Simulation summary

## reaction Ir(MeCp)(chd)(g) + 27/2 O2(g) → Ir(s) + 12 CO2(g) + 9/2 H2(g) + 3 H2O(g), chd: 1,3-cyclohexadiene
r²SCAN+rVV10//rev-vdW-DF2 results
remark: this method missed its lab check, putting depositions too far uphill
reaction energy (electronic): -54.37 eV
ΔrG at 200 °C, pi = 1 bar for every gas: -57.56 eV
ΔrG at 300 °C, pi = 1 bar for every gas: -58.14 eV
ΔrG at 400 °C, pi = 1 bar for every gas: -58.73 eV